{"formula": "scheelite-type LuVO4", "sg": "I41/a", "xc": "r2SCAN", "Lu root mean square displacement (1D RMSD) at 0 K [Å]": 0.030, "V root mean square displacement (1D RMSD) at 0 K [Å]": 0.036, "O root mean square displacement (1D RMSD) at 0 K [Å]": 0.056}
{"formula": "Sr-122 (SrFe2As2)", "sg": "I4/mmm", "xc": "r2SCAN", "Sr root mean square displacement (1D RMSD) at 0 K [Å]": 0.047, "Fe root mean square displacement (1D RMSD) at 0 K [Å]": 0.045, "As root mean square displacement (1D RMSD) at 0 K [Å]": 0.042}